DFT results

We ran PBEsol+D3(BJ) on SiO2 (P6222) (remark: doubtful: it includes the strain energy of another functional's geometry) and found that its total-energy difference E − E_C2/c is 29.08 meV atom⁻¹.